DFT results

* Na2AuBi (No. 63): r2SCAN+rVV10 density 7.19 g/cm³, energy above competing phases -20 meV/atom, cohesive energy 2.57 eV/atom
* La2ZnGe6 (No. 38): DFT-r2SCAN density 6.50 g/cm³, energy above competing phases 107 meV/atom, cohesive energy 4.06 eV/atom, states at Fermi level 0.30 per eV per atom
* RuP2 (No. 225): DFT-r2SCAN density 6.04 g/cm³, energy above competing phases 489 meV/atom, cohesive energy 4.56 eV/atom, states at Fermi level 0.43 per eV per atom; vs experiment: RuP2 (loellingite, Pnnm): density 6.256 g/cm³ (298 K)
* NaSnN (No. 186): optB86b-vdW density 4.92 g/cm³, energy above competing phases -4 meV/atom
* PdTe (No. 160): r2SCAN+rVV10 density 8.69 g/cm³, energy above competing phases 5 meV/atom, cohesive energy 3.84 eV/atom, states at Fermi level 0.41 per eV per atom; vs experiment: PdTe (P63/mmc): cohesive energy 626 kJ/mol (heats of formation); PdTe (kotulskite, nickeline type, P63/mmc): density 9.18 g/cm³
* RbScO2 (No. 194): r2SCAN+rVV10 density 4.67 g/cm³, energy above competing phases -48 meV/atom, cohesive energy 5.69 eV/atom
* PtTlAs (No. 198): DFT-r2SCAN density 11.87 g/cm³, energy above competing phases 141 meV/atom, cohesive energy 3.76 eV/atom, states at Fermi level 0.502 per eV per atom
* B2OS2 (C2/c): r2SCAN+rVV10 density 1.88 g/cm³, cohesive energy 5.39 eV/atom